At the HSE06 hybrid DFT level, a Te dopant on a Fe site in Fe2O3 in R-3c, rhombohedral (1 of 16 replaced) shows a net spin moment of the cell of 72 μB and a largest spin moment on one atom of 4.180 μB.
According to optB88-vdW, Nb2IrSi2 in P4/mbm, tetragonal (remark: doubtful: it includes the strain energy of another functional's geometry) has a formation energy of -0.53 eV per atom.
At the HSE06 hybrid DFT level, the (010) CsVCl6 surface in C2/m, monoclinic (17.2 Å slab) shows a surface energy of 0.03 J/m².
At the DFT (PBEsol) level, the (001) Au8In2Ge surface in Immm, orthorhombic (11.8 Å slab) shows a surface energy of 1.02 J/m².
According to DFT-LDA, a H dopant on an O site (5-fold site) in orthorhombic CaTiO3 (1 of 24 replaced) has a calculated widest gap near the Fermi level of 2.433 eV and a calculated gap between filled and empty levels of 0.000 eV. When undoped CaTiO3 (Pnma) is measured, the band gap is 3.6 eV (approximate).
According to DFT (PBEsol), a W dopant on a Fe site (site 2 of 4) in Fe13Ge3 in Pm-3m, cubic (1 of 26 replaced) has a density of states within about 0.4 eV of the Fermi level of 0.887 states/eV per atom, a spin polarisation near the Fermi level of 1.11 %, a net spin moment of the cell of 43.41 μB and a largest spin moment on one atom of 2.558 μB.
At the DFT (PBEsol) level, Zr3Ti3GaSb2 in P-62m, hexagonal shows a density of states within about 0.4 eV of the Fermi level of 0.599 states/eV per atom.
According to r²SCAN+D3(BJ), the (100) MgCdSSe surface in Pmn21, orthorhombic (10.4 Å slab) has an ionization potential of 6.30 eV.
According to HSE06+D3(BJ), TaFeTe2 in P3m1, trigonal has a largest spin moment on one atom of 1.841 μB.
At the r2SCAN meta-GGA level, a Hf dopant on a vanadium site in paramontroseite VO2 (1 of 8 replaced) shows a spin polarisation near the Fermi level of 99.54 % and a net spin moment of the cell of 7 μB.
According to r2SCAN meta-GGA, tetragonal WO3 in P4/nmm, tetragonal has a shear modulus (Hill average) of 99.88 GPa, a Young's modulus (Hill average) of 252.1 GPa, an elastic constant C11 of 361.6 GPa, an elastic constant C12 of 207.5 GPa, an elastic constant C13 of 94.31 GPa and an elastic constant C33 of 200.0 GPa.
According to DFT (PBEsol), a neutral Zr vacancy (next to 4 Hf and 8 Zr) in HfZr6In in P4/mmm, tetragonal (32-atom supercell, referenced to the pure elements) has a formation energy of 2.58 eV.
At the r²SCAN+SOC level, the (11-20) Hf2InC surface in R3m, rhombohedral (4.9 Å slab) shows a density of states within about 0.2 eV of the Fermi level of 0.760 states/eV per atom.
At the HSE06 hybrid DFT level, the (110) ordered Ba0.5Sr0.25Ca0.25 surface in F-43m, cubic (6.6 Å slab) shows a work function of 2.35 eV.
According to DFT (PBEsol), MgZn2WN4 in I-42m, tetragonal has a calculated widest gap near the Fermi level of 2.260 eV and a calculated gap between filled and empty levels of 2.260 eV.
At the BLYP level, the (110) Mg3PtAu2 surface in P4/mmm, tetragonal (11.2 Å slab) (remark: doubtful: it includes the strain energy of another functional's geometry) shows a surface energy of 0.75 J/m².